Al7Cr3Te14 in #147 (species: Te, start: crystal) was studied in r2SCAN+rVV10 (remark: the crystal is unstable), where its mean energy to give off all its Te as a solid equals 0.66 eV per Te atom.